DFT results

## quadruple perovskite LaCu3Ru4O12
DFT-r2SCAN results
root-mean-square displacement of La along one axis at 298 K: 0.067 Å
root-mean-square displacement of Cu along one axis at 298 K: 0.064 Å
root-mean-square displacement of Ru along one axis at 298 K: 0.052 Å
root-mean-square displacement of O along one axis at 298 K: 0.076 Å

## ZnC6H2O4N2·2H2O (P-1)
r2SCAN+rVV10 results
specific heat at constant volume at 298 K: 0.896 J g⁻¹ K⁻¹

## ZnAl2Se4 (I-4), electrons
r2SCAN with spin–orbit coupling results
maximum S²σ/τ at 300 K for abs(S) ≥ 100 μV/K: 1.9 ×10¹⁰ W/(m K² s)
maximum S²σ/τ at 600 K for abs(S) ≥ 100 μV/K: 5.9 ×10¹⁰ W/(m K² s)

## KVOF3 (Pnma)
r2SCAN+U results
upper limit of the phonon spectrum: 1064 cm⁻¹
frequency of the highest longitudinal optical (LO) mode at the Γ point: 1064 cm⁻¹
mean vibrational frequency: 296 cm⁻¹
θD (from mean phonon frequency): 569 K
largest gap in the phonon spectrum: 360 cm⁻¹
zero-point energy (ZPE): 55.1 meV/atom

## MnZrSnO6 (P42nm)
r2SCAN+U results
root-mean-square displacement of Mn along one axis at 0 K: 0.034 Å
root-mean-square displacement of Zr along one axis at 0 K: 0.034 Å
root-mean-square displacement of Sn along one axis at 0 K: 0.030 Å
root-mean-square displacement of O along one axis at 0 K: 0.054 Å

## PbSe (P6_3mc)
r2SCAN with spin–orbit coupling results
remark: The undoped crystal's own electrons and holes change the coefficient by 10 μV/K or more up to 10¹⁸ per cm³ at 300 K, up to 10¹⁹ at 600 K and up to 10²⁰ at 900 K, and the second set's often at heavier doping and lower temperature too. Those values, of which some even have their sign reversed, hang on the gap, and on giving electrons and holes the same relaxation time. r2SCAN usually makes a gap too narrow. HSE06 gives these bands a gap of 0.11 eV
a-axis Seebeck coefficient αa (undoped, T = 300 K): 30 μV K⁻¹
a-axis Seebeck coefficient αa (undoped, T = 600 K): -34 μV K⁻¹
a-axis Seebeck coefficient αa (undoped, T = 900 K): -51 μV K⁻¹
Seebeck coefficient Sc of the undoped material at 300 K: 1 μV K⁻¹
Seebeck coefficient Sc of the undoped material at 600 K: -26 μV K⁻¹
Seebeck coefficient Sc of the undoped material at 900 K: -25 μV K⁻¹

## Sr2YFe3O8 (P4/mmm)
r2SCAN+U and HSE06 results
static dielectric constant: 21.3

## baddeleyite-type TiO2 (P2_1/c), absolute temperature 600 K
DFT-r2SCAN results
cubic force at classical thermal amplitudes (% of harmonic): 17
percentage contribution of four-phonon processes to the scattering of heat-carrying phonons: 9
percentage of lattice thermal conductivity from wave-like tunnelling: 22

## Ag2BiAlS4 (Pmn21)
DFT-r2SCAN results
ε_inf: 6.92
ε_ionic: 6.21
index of refraction (n): 2.63
Δn: 0.377
optical reflectivity at photon energies below Eg: 0.202
optical polarizability: 30.3 Å³ per formula unit

## C6H6Br3N (P2_1/m)
r2SCAN+rVV10 results
average second-order on-site IFC of C atoms: 738 N/m
average second-order on-site IFC of H atoms: 233 N/m
average second-order on-site IFC of N atoms: 936 N/m
average second-order on-site IFC of Br atoms: 101 N/m

## TlFe2S3 (P2_1/m)
r2SCAN and HSE06 results
frequency ω of the strongest infrared-active mode: 321 cm⁻¹
maximum IR mode intensity: 532 km/mol
summed IR intensity ΣI_IR: 1096 km/mol
highest infrared-active longitudinal optical mode frequency: 408 cm⁻¹

## ZnCo2Te4 (Fd-3m)
DFT-r2SCAN results
average second-order on-site IFC of Zn atoms: 80 N/m
average second-order on-site IFC of Co atoms: 178 N/m
average second-order on-site IFC of Te atoms: 143 N/m

## BaAg2GeSeS3 (P1), electrons
HSE06 with spin–orbit coupling results
(S²σ/τ)_max at T = 300 K: 4.3 ×10¹⁰ W/(m K² s)
(S²σ/τ)_max at T = 600 K: 13 ×10¹⁰ W/(m K² s)
(S²σ/τ)_max at T = 900 K: 24 ×10¹⁰ W/(m K² s)

## AgBiCu2F8 (I422)
DFT-r2SCAN results
net magnetization: 0.00 μB/atom

## Ca5Sb2Te2 (Cmce), absolute temperature 600 K
r2SCAN+rVV10 results
cubic force at classical thermal amplitudes (% of harmonic): 26
percentage contribution of four-phonon processes to the scattering of heat-carrying phonons: 17
percentage of lattice thermal conductivity from wave-like tunnelling: 35

## K3NaMo2O8 (C2/c)
DFT-r2SCAN results
root mean square displacement (RMSD) of Mo along the crystallographic a axis at 298 K: 0.119 Å
Mo rms displacement from equilibrium along b, ⟨u_b²⟩^(1/2), at 298 K: 0.114 Å
u_rms of Mo along c at 298 K: 0.103 Å
root mean square displacement (RMSD) of O along the crystallographic a axis at 298 K: 0.189 Å
O rms displacement from equilibrium along b, ⟨u_b²⟩^(1/2), at 298 K: 0.169 Å
u_rms of O along c at 298 K: 0.159 Å

## InCr2VO6 (R3)
r2SCAN+U results
average second-order on-site IFC of In atoms: 281 N/m
average second-order on-site IFC of Cr atoms: 341 N/m
average second-order on-site IFC of V atoms: 283 N/m
average second-order on-site IFC of O atoms: 218 N/m

## H-LaBO3 (P21/m)
DFT-r2SCAN results
root mean square displacement (RMSD) of La along the crystallographic a axis at 298 K: 0.069 Å
La rms displacement from equilibrium along b, ⟨u_b²⟩^(1/2), at 298 K: 0.075 Å
u_rms of La along c at 298 K: 0.084 Å
root mean square displacement (RMSD) of B along the crystallographic a axis at 298 K: 0.080 Å
B rms displacement from equilibrium along b, ⟨u_b²⟩^(1/2), at 298 K: 0.075 Å
u_rms of B along c at 298 K: 0.089 Å

## SrBi2B4O10 (P-1)
DFT-r2SCAN results
ΔE_hull: 0.0 meV/atom
crystal binding energy relative to isolated atoms: 5.89 eV/atom
density ρ: 5.61 g/cm3
DFT+SOC formation energy: -2.330 eV/atom

## Ag6MgF8 (R-3), holes
r2SCAN with spin–orbit coupling results
remark: The undoped crystal's own electrons and holes change the coefficient by 10 μV/K or more up to 10¹⁸ per cm³ at 600 K and up to 10²⁰ at 900 K, and the second set's often at heavier doping and lower temperature too. Those values, of which some even have their sign reversed, hang on the gap, and on giving electrons and holes the same relaxation time. r2SCAN usually makes a gap too narrow. HSE06 gives these bands a gap of 2.28 eV; The holes are so heavy that they may hop rather than move in bands, which the calculation assumes
thermoelectric power at 300 K and a carrier density of 1e+18 cm⁻³: 849 μV K⁻¹
thermoelectric power at 300 K and a carrier density of 1e+19 cm⁻³: 651 μV K⁻¹
thermoelectric power at 300 K and a carrier density of 1e+20 cm⁻³: 452 μV K⁻¹
thermoelectric power at 300 K and a carrier density of 1e+21 cm⁻³: 252 μV K⁻¹

## HfSiSe (P4/nmm)
DFT-r2SCAN results
(1/ρ)(dρ/dT) at 300 K: 0.39 % per K
ρ(77 K): 1.9 μΩ·cm
electrical resistivity ρ at 300 K of a 8 nm wire oriented along the most favourable of the three axes: 36 μΩ·cm
electronic mean free path λ at T = 300 K weighted by contribution to the current: 22 nm
Drude scattering time τ at 300 K: 27 fs
κe (Wiedemann–Franz, 300 K): 50 W/m·K

## ZrTeS4 (Pmn2_1)
r2SCAN+rVV10 results
remark: has imaginary modes
frequency of the most unstable phonon mode: -51 cm⁻¹
upper limit of the phonon spectrum: 329 cm⁻¹

## beta-BaV2(P2O7)2
r2SCAN+U and HSE06 results
static dielectric constant: 7.6

## Ba3Al4O9 (P-1), electrons
HSE06 with spin–orbit coupling results
thermoelectric power at 300 K and a carrier density of 1e+18 cm⁻³: -389 μV K⁻¹
thermoelectric power at 300 K and a carrier density of 1e+19 cm⁻³: -200 μV K⁻¹
thermoelectric power at 300 K and a carrier density of 1e+20 cm⁻³: -61 μV K⁻¹